First-principles data

NaBaMoF6 [P312] | r2SCAN+U | effective mass of electrons 0.57 m0
calcium manganese indium bromide (CaMnInBr5) [C2/c, #15] | r2SCAN+U+rVV10 | effective mass of electrons 1.50 m0
Ba5P2OS [Cmc21, #36] | r2SCAN+rVV10 | effective mass of electrons 0.40 m0
NaLu(SO4)2 [P21/m] | r²SCAN | effective mass of electrons 2.00 m0
europium magnesium hydride (Eu2Mg3H10) [C2/m, #12] | r²SCAN | effective mass of electrons 0.69 m0
calcium vanadium iodide (Ca3VI8) [R-3m, #166] | r2SCAN+U+rVV10 | effective mass of electrons 2.40 m0
thallium bismuth gallium oxide (Tl2BiGaO4) [Pmn21, #31] | r2SCAN+rVV10 | effective mass of electrons 0.62 m0
BaLaON [Pca21, #29] | r²SCAN | effective mass of electrons 0.48 m0
lithium strontium iron oxide (LiSr3FeO6) [R-3c, #167] | r2SCAN+U | effective mass of electrons 5.90 m0
Ag2Te4O11 [P-1] | r²SCAN | effective mass of electrons 1.10 m0
Cs5AsSe4Cl2 [Amm2, #38] | r2SCAN+rVV10 | effective mass of electrons 1.50 m0
potassium sodium iron oxide (KNa2FeO3) [Pnma, #62] | r2SCAN+U | effective mass of electrons 0.79 m0
C6H5Ag2ClO5S [P21/c, #14] | r2SCAN+rVV10 | effective mass of electrons 6.80 m0
Zn3Sb4O6F6 [I-43m, #217] | r²SCAN | effective mass of electrons 0.58 m0
C9H3F5O2 [P-1, #2] | r2SCAN+rVV10 | effective mass of electrons 7.00 m0
thallium zinc palladium fluoride (Tl2ZnPdF6) [P4/mmm, #123] | r²SCAN | effective mass of electrons 13.00 m0
Na2LaCeTi4O12 [C2] | r2SCAN+U | effective mass of electrons 0.93 m0
Tl4HgI6 (tetrathallium mercury hexaiodide) [P4/mnc, #128] | r2SCAN+rVV10 | effective mass of electrons 0.36 m0
potassium bismuth neptunium sulfide (K4BiNp3S8) [R-3m, #166] | r2SCAN+rVV10 | effective mass of electrons 0.71 m0
calcium vanadium fluoride (CaVF5) [C2/c, #15] | r2SCAN+U | effective mass of electrons 33.00 m0
yttrium rhodium oxide (YRhO3) [C2/c, #15] | r²SCAN | effective mass of electrons 2.50 m0
cesium aluminum antimonide (Cs6AlSb3) [P21/m, #11] | r2SCAN+rVV10 | effective mass of electrons 0.55 m0
calcium cerium neptunium nitride (Ca4Ce3NpN8) [R-3m, #166] | r²SCAN | effective mass of electrons 14.00 m0
potassium scandium plutonium sulfide (K4ScPu3S8) [R-3m, #166] | r2SCAN+rVV10 | effective mass of electrons 8.80 m0
strontium zinc molybdenum nitride (Sr2ZnMoN4) [Pmmn, #59] | r²SCAN | effective mass of electrons 0.91 m0
Pb2(HF2)F3 [Cmcm, #63] | r2SCAN+rVV10 | effective mass of electrons 0.83 m0
rubidium terbium indium iodide (RbTbIn2I6) [R3, #146] | r2SCAN+rVV10 | effective mass of electrons 3.10 m0
BiAuSe2 [R-3m] | r2SCAN+rVV10 | effective mass of electrons 0.23 m0
copper mercury indium telluride (CuHgInTe3) [Cm, #8] | HSE06 + spin-orbit coupling | effective mass of electrons 0.05 m0
Na2V3SeS6 [Amm2, #38] | r²SCAN | effective mass of electrons 0.64 m0
BaSrCu2Se2F2 [P4mm] | r²SCAN | effective mass of electrons 0.33 m0
Zn2(O2)F4 [Cm, #8] | r2SCAN+rVV10 | effective mass of electrons 6.60 m0